DFT results

At the PBE0-D3(BJ) level, the gas-phase reaction Ni(hfac)2 → Ni(hfac) + hfac (hfac: hexafluoroacetylacetonato) (remark: a ground state's spin is unsure) shows a min. d(Ni-O) to the dissociating ligand, reactant structure of 1.910 Å, a largest Ni-O separation between the centre and the leaving ligand in the reactant of 1.926 Å, a summed Wiberg-Mayer bond order to the departing ligand of 0.60, a q_Bader(leaving ligand) in the reactant of -0.68 e and a vertical electronic dissociation energy (unrelaxed fragments) of 434 kJ mol⁻¹.